At the LDA on r2SCAN+rVV10 geometries level, a substrate-free ZrO₂ film 2 cation layers thick, cut parallel to the (111) plane of the monoclinic P21/c crystal (equilibrium in-plane lattice, per-area values based on the as-cut area, adsorbate-free) (remark: not checked against measurements; the film left that phase as it relaxed, and what it became depends on the search) shows a surface excess energy per unit area relative to the parent crystal, averaged over both sides of 0.918 J/m2, a ΔE vs. bulk monoclinic (P21/c) of 708.1 meV per cation and an unsigned vacuum potential jump ΔV_vac between opposite faces of 0.00 eV.
According to r2SCAN+rVV10, a substrate-free HfO₂ film 8 cation layers thick, cut parallel to the (001) plane of the tetragonal P42/nmc crystal (indices w.r.t. 3.6×3.6×5.2 Å cell, O swapped for 2 F on both sides, 2× per side per 25 Å²) (remark: not checked against measurements; the film left that phase as it relaxed, and what it became depends on the search) has a surface excess energy per unit area, averaged over the top and bottom surfaces and referenced to the crystal and free HF and H₂O at 0 K of -1.286 J/m2, a ΔE vs. bulk m-phase (P21/c) and free HF and H₂O at 0 K of -127.3 meV per cation, an E_sub per substitution of 2 F for one O on the pristine slab, using HF and producing H₂O (negative when energetically favoured) of -2.430 eV and an unsigned vacuum potential jump ΔV_vac between opposite faces of 0.00 eV.
At the PBEsol on r2SCAN+rVV10 geometries level, a free-standing (011) film of 8 cation layers cut from polar orthorhombic (Pca21) Hf0.5Zr0.5O2 (polar axis c, Hf and Zr in alternate planes, 1×2 cell, with 3 × (OH⁻ added on the positive face and H⁺ added on the negative face) per 75 Å² cell) (remark: not checked against measurements; includes the effect of the field from its faces' net charge; it may have no barrier to the lower form; only metastable) shows a surface excess energy per unit area relative to the parent crystal and gaseous H₂O at 0 K, averaged over both sides of 0.933 J/m2 and an E_form from bulk monoclinic P21/c and free molecular H₂O at 0 K of 328.0 meV per cation.